α-cristobalite SiO₂(101) at a hydroxyl coverage of 4.9 nm⁻² (one OH per silanol Si), reaction O-Zr(C5H5)(NMe2)2* + H2O2 → O-Zr(C5H5)(NMe2)(OOH)* + HNMe2 (co-reactant's ligand exchange; following O-H* + ZrCp(NMe2)3 → O-Zr(C5H5)(NMe2)2* + HNMe2; the grafted Zr is bonded to one O of the surface), in-plane supercell area of 1.63 nm² by r2SCAN+rVV10 → length of the new Zr-O bond in the product 1.98 Å, length of the new H-O bond in the product 0.98 Å